At the r2SCAN level, Re on Sn's site in rutile SnO2 in P42/mnm (charge +3, atom: Sn with 6 O at 2.02 to 2.23 Å, 3.2 Å from the defect) shows a ground-state partial charge on tin from Bader analysis of 2.56 e and a shift in the QTAIM atomic charge of Sn from its value in the defect-free crystal of -0.02 e. At the r²SCAN on r²SCAN+rVV10 geometries level, a Sn atom (in C4H13N2OSn; bonded to O and 2 N, and to O of the surface) of the adsorbed product of the step O-Sn(NMe2)3* + H2O → O-Sn(NMe2)2(OH)* + HNMe2 (earlier: Sn(NMe2)4 binds at O-H and loses NMe2 as HNMe2) on α-cristobalite SiO2(101) surface with 4.9 single silanol groups per nm² (adsorbed at an areal density of 0.61/nm²) (remark: the product may have lower forms) shows a Bader effective charge of tin in the ground state of 2.24 e, a Bader charge on Sn in the core-hole state, including the charge of the hole of 2.48 e and a gain in QTAIM electron population of the adsorbate due to the core hole (exaggerates the charge transfer) of 0.18. At the r²SCAN on r²SCAN+rVV10 geometries level, a Sn atom (in C6H18N3Sn; bonded to 3 N, and to 3 O of the surface) of the adsorbed product of the step O-H* + Sn(NMe2)4 → O-Sn(NMe2)3* + HNMe2 on hydroxyl-covered monoclinic HfO2(001) with a bridging OH density of 7.6 × 10¹⁴ cm⁻² (adsorbed at an areal density of 0.95/nm²) (remark: the product may have lower forms) shows a Bader effective charge of tin in the ground state of 2.31 e, a Bader charge on Sn in the core-hole state, including the charge of the hole of 2.55 e and a gain in QTAIM electron population of the adsorbate due to the core hole (exaggerates the charge transfer) of 0.28.